Computed values

copper oxide Cu2O3 [#65], neutral copper vacancy defect (site 2 of 3), Cu-rich limit, 30-atom supercell
functional: r²SCAN
formation energy E_f: 4.33 eV